Computed values

compound, symmetry, functional, remark, result
BaPdGe2, Cmcm, "r2SCAN, for the best-conducting or the mean polarisation", above a zero of ε1 at 2.34 eV that is too damped to count, energy of the lowest plasmon for the best-conducting or the mean polarisation 11.90 eV
Mn3Pt34O40, I4/mmm, r2SCAN+U, -, volume 12.8 Å³ per atom
Zr2Se, Pnnm, r²SCAN, -, redness a* less yellowness b* -3.1
TaSbO5, C2/c, DD-r2SCANH with spin-orbit coupling, -, excess of the least direct gap over the band gap by DD-r2SCANH 0.36 eV